DFT results

Pu2Br3F2 (C2/m) / r2SCAN+rVV10 / atomic volume 25.4 Å^3/atom
Sn3PdSr3Ge2 (#189) / r2SCAN / Pd 4d electron count per atom (filled states) 9.4 / mean energy of the filled palladium 4d states measured from the Fermi level -3.21 eV / Sn 5s electron count per atom (filled states) 1.6 / mean energy of the filled tin 5s states measured from the Fermi level -7.27 eV / Sn 5p electron count per atom (filled states) 2.9 / mean energy of the filled tin 5p states measured from the Fermi level -2.82 eV